formula  space group  case  theory  density of states within about 0.4 eV of the Fermi level [states/eV per atom]
Ti2WAl  Fm-3m  Zr substituting for Ti, 1 in 16  rev-vdW-DF2  0.691
Zr10NiSnSb4  C2  -  r2SCAN+rVV10  0.790
PtSTe  Pm, no. 6  Cl-on-S substitution (site 3 of 4), 1 in 16  rMS-RPBEl  0.321
AlO6Sr2Ti  Fm-3m, no. 225  Ba-on-Sr substitution, 1 in 8  v2-sregTM  0.483
Ca4Cu  P-1, no. 2  neutral B interstitial, 30-atom cell  vdW-DF3-opt2  1.017
Ge6MoTi2  C222, no. 21  -  r²SCAN  0.341
C3Cr2Ta4  P3m1, no. 156  -  AM05  0.440
Al15CdIn12Mg4Sr8  I-4m2, no. 119  -  BLYP  0.290